Calculated properties

Crystal, Space group, Case, Theory, Surface energy [J/m2]
C14 HfFe₂, -, (101̄2) slab, r2SCAN, 2.70
LaCuAl, #189, (112̄0) slab, r2SCAN+rVV10, 1.32